DFT results

DFT-HSE06 predicts that double perovskite SnMgLa2O6 has a computed lowest direct bandgap of 6.02 eV. DFT-HSE06 gives Ba3P4 (barium phosphide) (#43) a computed lowest direct bandgap of 1.09 eV and a computed band gap with SOC of 1.09 eV.